a free-standing HfO2 slab (parent phase: polar orthorhombic Pca21, orientation: (011), cation layers: 8) (polar axis c, with 1 NH3 taken up on each face per 37 Å² cell) was studied in r2SCAN+rVV10 (remark: not checked against measurements; it may have no barrier to the lower form; only metastable), where its separation of cation layers 7 and 8 (layer 1 at the face with positive polarization charge) equals 1.579 Å.
Within r2SCAN+rVV10, a free-standing Hf0.5Zr0.5O2 slab (parent phase: polar orthorhombic Pca21, orientation: (001), cation layers: 8) (polar axis c, Hf and Zr in alternate planes, bare, faces named by its polarization as cut) (remark: not checked against measurements; the film left that phase as it relaxed, and what it became depends on the search) is found to have a separation of cation layers 7 and 8 (layer 1 at the face with positive polarization charge) of 2.741 Å.